Calculated properties

1. BaMg (Imma): r2SCAN mean atoms-in-molecules (AIM) basin volume for Ba 37.8 Å3, mean atoms-in-molecules (AIM) basin volume for Mg 44.3 Å3